Simulation summary

DFT-r2SCAN predicts that a neutral Se-on-Ag antisite defect (Se$_{Ag}$) (site 3 of 3) in Ag$_{5}$SnSe$_{6}$ in #12 (calculated in a cell of 36 atoms) has an average outward displacement of the defect's nearest neighbors of 0.058 Å and a max. displacement of host atoms of 0.142 Å.
DFT-HSE06 predicts that WMo$_{3}$SSe$_{7}$ in #6 has a calculated widest DOS gap near the Fermi level E$_{F}$ of 1.433 eV and a calculated HOMO-LUMO energy gap ΔE$_{HL}$ of 1.433 eV.
HSE06+D3(BJ) predicts that a two-dimensional crystal of PtPdSe$_{4}$ in #12 (1 monolayer) (remark: doubtful: this k-mesh is coarse for a metal) has a VBM depth below vacuum of 5.9 eV.
MS-PBEl gives a Ti-for-Hf substitution (Ti$_{Hf}$) in Hf$_{2}$Ga$_{2}$Al in #127 (sublattice concentration 1/16) (remark: doubtful: it includes the strain energy of another functional's geometry) a substitution energy of 0.2 eV.
HSEsol predicts that the (11-20) face of NiAg$_{2}$Cu$_{4}$ in #160 (4.0 Å thick film) (remark: doubtful) has an electronic density of states near the Fermi level (within about 0.2 eV) of 0.207 states/eV per atom and a DOS spin polarization near E$_{F}$ of -6.42 %.
r2SCAN+rVV10 predicts that Tl2SnF2BrCl3 in C2 has a mean nearest-neighbour distance of Cl of 2.436 Å and a mean nearest-neighbour distance of Br of 2.596 Å.
DFT-HSE06 gives the (100) face of Hf$_{4}$Rh$_{3}$Zn in #139 (4.6 Å thick film) a calculated E$_{gap}$ of 0.0 eV.
DFT-r2SCAN predicts that the (010) face of AgH$_{3}$NBr in #11 (14.8 Å thick film) has a surface energy of 0.1 J/m².
BEEF-vdW gives the (100) face of ZrTa$_{2}$N in #129 (8.2 Å thick film) an electron work function of 3.8 eV.
DFT-PBEsol predicts that the neutral Ag vacancy (V$_{Ag}$) (site 2 of 3) in Ag$_{2}$SnSe$_{3}$ in #43 (calculated in a cell of 24 atoms) has an average outward displacement of the defect's nearest neighbors of -0.265 Å and a max. displacement of host atoms of 0.360 Å.
DFT-HSE06 gives a neutral Ni-on-Al antisite defect (Ni$_{Al}$) (next to 6 Al, 6 Ni and 2 Rh) in RhNi$_{4}$CuAl$_{6}$ in #38 (24-atom cell, μ$_{i}$ = μ$_{i}$(pure element)) (remark: doubtful: it includes the strain energy of another functional's geometry) a formation enthalpy of 1.6 eV.
DFT-HSE06 predicts that Zn substituting for Mg in MgAu5Ag2 in C2/m (1 in 4) has a substitution energy of 1.0 eV.
r2SCAN+D3(BJ)-ATM+SOC predicts that the (110) surface of PtAuAg2 in Pmm2 (9.2 Å film) (remark: doubtful) has an electronic density of states near the Fermi level (within about 0.2 eV) of 0.367 states/eV per atom.
DFT-r2SCAN predicts that a neutral Mn-on-Ni antisite defect (Mn$_{Ni}$) in Mn$_{3}$Fe$_{3}$Ni in #160 (calculated in a cell of 28 atoms) (remark: doubtful: the cell may not be fully relaxed) has an electronic density of states near the Fermi level (within about 0.4 eV) of 0.816 states/eV per atom, a DOS spin polarization near E$_{F}$ of -24.29 %, a total magnetization of the cell of 78.51 μB and a largest atomic spin magnetic moment of 3.550 μB.
DFT-r2SCAN predicts that a Mn-for-Fe substitution (Mn$_{Fe}$) in FeRh$_{3}$Al$_{2}$ in #123 (sublattice concentration 1/4) has an a-axis lattice constant of 2.985 Å, a c-axis length of 8.976 Å, an average nearest-neighbor distance at the 8-coordinate dopant site of 2.619 Å and an atomic volume change ΔΩ/Ω$_{0}$ of 0.472 %.
DFT-r2SCAN predicts that a Mg-for-Zn substitution (Mg$_{Zn}$) (6-fold site) in Ti$_{3}$Zn$_{3}$N in #227 (sublattice concentration 1/12) has an a-axis lattice constant of 11.46 Å, an average nearest-neighbor distance at the 6-coordinate dopant site of 2.539 Å and an atomic volume change ΔΩ/Ω$_{0}$ of 1.590 %.